Computed values

We ran harmonic transition-state theory on r2SCAN+rVV10//rev-vdW-DF2 on the reaction SiI* → I* + Si* on Mo/Si-terminated tetragonal MoSi2(110) (remark: the same calculation in rev-vdW-DF2 missed its lab check on barriers; no saddle, as the path falls straight to the products) and found that its log10 of the forward rate constant in s⁻¹ (200 °C) is 12.3, its log10 of the forward rate constant in s⁻¹ (300 °C) is 12.3, its log10 of the forward rate constant in s⁻¹ (400 °C) is 12.2 and its log10 of the backward rate constant in s⁻¹ (300 °C, per site at unit coverages) is 8.7.
We ran ωB97M-V//r2SCAN+rVV10 on the reaction [C2H3O2]* + WF6 → F* + [C2H3O2]WF5 at a full inhibitor layer of acetic acid (bound by AcOH + OH* → C2H3O2* + H2O; 3.4 per nm²) on amorphous SiO2 with 4.1 OH per nm² (1.45 nm² cell) (remark: not checked against measurements; one patch of a glass that a learned potential made; the slab has a lower form) and found that its reaction energy (from the separated reactants to the adsorbed products) is -1.01 eV and its reaction energy (from the separated reactants to the separated products) is 0.06 eV.